cubic TiCaO3 / PW91 / calculated smallest direct gap 2.333 eV [observed: TiCaO3 (orthorhombic perovskite, Pnma): smallest direct gap 3.5 eV (Gamma-Gamma, approximate)]
tetragonal BiOCl (P4/nmm), at 6 GPa / HSE06@PBE / calculated smallest direct gap 4.107 eV [observed: BiOCl (P4/nmm) at ambient pressure: smallest direct gap 3.5 eV (298 K, optical absorption)]
Zr2SrBaO6 (#38), shear strain of +4.5% between the [010] and [001] directions / optB86b-vdW / calculated smallest direct gap 3.737 eV
LaYCr2O6 (R3), +2% uniaxial strain along [0001], other dimensions held / PBEsol / calculated smallest direct gap 1.521 eV